Formula; Space group; System; Functional; Result
FeNiPd; C2/m; -; r²SCAN; cell volume per atom 12.6 Å3/atom
TiNb2Ir3; Cmmm, #65; 193Ir Mössbauer spectrum; r²SCAN; mean IS (vs. metallic Ir) 1.18 mm/s
La2MgCo2; P4/mbm, #127; -; r²SCAN; magnetization M 0.00 Bohr magnetons per atom
Hf2Fe2Zn; Immm; -; r²SCAN; heat of formation -0.07 eV atom⁻¹
Sr3In9Ge2; Immm; -; r²SCAN; "L* value 83; a* (CIELAB colour) 1; CIELAB yellow-blue coordinate b* -3; C* 3"
Ti5NiSb2; I4/mcm, #140; -; r²SCAN; magnetic moment at the Ni site 0.36 μ_B
DyNi4Si; Cmmm, #65; -; r²SCAN; "elastic modulus c44 63.5 GPa; elastic modulus c55 93.1 GPa; elastic modulus c66 66.7 GPa"
Ba2Sn8Bi; P-1, #2; -; r²SCAN; "elastic modulus c45 3.3 GPa; elastic modulus c46 3.2 GPa; elastic modulus c56 -2.1 GPa"
RbRhVCl6; P312, #149; -; r2SCAN+U+rVV10 shifted to the HSE06 gap; "n⊥c (λ = 589 nm) 2.82; refractive index along the c axis at 589 nm 1.86"
MgZn2Ga; Cmcm, #63; -; r²SCAN; "shortest Zn–Zn distance 2.54 Å; first-neighbor distance r(Zn–Ga) 2.57 Å; first-neighbor distance r(Mg–Ga) 2.79 Å"
C9H4MnN2O4; P21/c, #14; -; r2SCAN+rVV10 shifted to the HSE06 gap; "n(589 nm) at 12° from c 1.71; refractive index along the b axis at 589 nm 1.84; refractive index n at 45° from [100] (λ = 589 nm) 2.09"
Tl3YBi2Se6; C2/m, #12; -; r2SCAN+rVV10; energy separation between the two highest valence bands 0.74 eV
RuRhCuSi; F-43m, #216; -; r²SCAN; "electron occupation of the 3p subshell per silicon atom 2.7; band center ε_3p − EF of occupied Si states -4.61 eV"
Y4Al3Sn; Pmm2, #25; -; r²SCAN; "average Bader charge of Y 1.51 e; average Bader charge of Al -1.28 e; average Bader charge of Sn -2.22 e"
SrCaFe2O5; Pna21; -; r2SCAN+U; magnetization M 0.00 Bohr magnetons per atom
Cs3LiTh2Se6; C2/m; -; r2SCAN+rVV10; "lithium electric field gradient (Vzz) 0.028 ×10²¹ V/m²; lithium electric field gradient (EFG) asymmetry parameter 0.66; absolute value of the nuclear quadrupole coupling constant of lithium 0.027 MHz; highest zero-field quadrupole resonance frequency of the Li nuclei 0.014 MHz; thorium electric field gradient (Vzz) 9.45 ×10²¹ V/m²; thorium electric field gradient (EFG) asymmetry parameter 0.12"
cesium arsenic bromide; P-3m1, #164; -; r2SCAN+rVV10; "arsenic electric field gradient (Vzz) -3.01 ×10²¹ V/m²; arsenic electric field gradient (EFG) asymmetry parameter 0.00; absolute value of the nuclear quadrupole coupling constant of arsenic 22.7 MHz; highest zero-field quadrupole resonance frequency of the As nuclei 11.3 MHz"
RbK2CdH5; I4/mcm; -; HSE06; computed band gap 4.32 eV
HgGaAlS4; I-4; -; r²SCAN; "electron occupation of the 5d subshell per mercury atom 9.9; Hg 5d-band center vs. VBM (occupied states) -5.83 eV; electron occupation of the 4s subshell per gallium atom 0.9; Ga 4s-band center vs. VBM (occupied states) -7.28 eV; electron occupation of the 4p subshell per gallium atom 1.7; electron occupation of the 3p subshell per aluminum atom 1.6"
KAcCuO3; C2/m, #12; -; HSE06; "computed smallest direct gap 3.30 eV; computed band gap including spin-orbit coupling 3.13 eV"
Ba2Zn3In2; C2/m, #12; -; r²SCAN; "barium electric field gradient (Vzz) -4.31 ×10²¹ V/m²; barium electric field gradient (EFG) asymmetry parameter 0.79; absolute value of the nuclear quadrupole coupling constant of barium 24.6 MHz; highest zero-field quadrupole resonance frequency of the Ba nuclei 13.5 MHz; indium electric field gradient (Vzz) 6.63 ×10²¹ V/m²; indium electric field gradient (EFG) asymmetry parameter 0.53"
NiPt3Si4; P21/m, #11; -; r²SCAN; "D(EF) with spin-orbit interaction 0.26 per eV per atom; cohesive energy with SOC 5.44 eV atom⁻¹"
Ba4RhO6; I4/mmm, #139; -; r²SCAN; "average Bader charge of Ba 1.52 e; average Bader charge of Rh 1.57 e; average Bader charge of O -1.27 e"
Ga2Hf5N3; R-3m, #166; -; r²SCAN; "400–700 nm absorption cross section per volume of a sphere in water in the small-particle limit 14 μm²/μm³; 700–1350 nm absorption cross section per volume of a sphere in water in the small-particle limit 4.9 μm²/μm³"
Ta3P; P42/n, #86; -; r²SCAN; "L* value 78; a* (CIELAB colour) 0.00; CIELAB yellow-blue coordinate b* 2; C* 2"
Y2Ni3Al9; Cmcm, #63; -; r²SCAN; cell volume per atom 15.7 Å3/atom
Ca4PdCu3; Pmm2, #25; -; r²SCAN; "reflectance at 450 nm 49 %; reflectance at 550 nm 63 %; reflectance at 633 nm 64 %; reflectance at 650 nm 64 %"
Ba6Sr2RhAu; Fm-3m; -; r²SCAN; computed band gap 0.00 eV
LaAlBi2; P6/mmm; -; r2SCAN+rVV10; "400–700 nm absorption cross section per volume of a sphere in water in the small-particle limit 14 μm²/μm³; 700–1350 nm absorption cross section per volume of a sphere in water in the small-particle limit 4.8 μm²/μm³"
Zr2TaMn; P4mm, #99; -; r²SCAN; cell volume per atom 18.4 Å3/atom
Ga(NO2)(NO3)4; C2; -; r2SCAN+rVV10; elastic modulus c46 0.4 GPa
Y5Ir2Ag; I4/mcm, #140; -; r²SCAN; "interband contribution to ε2 at 3 eV 9.7; interband contribution to ε2 at 5 eV 5.1"